First-principles data

1. nickeline (NiAs) (P63/mmc), -2.4% biaxial strain in the (0001) plane: PBE lattice strain Δd/d_0 of the (0001) planes 2.432 %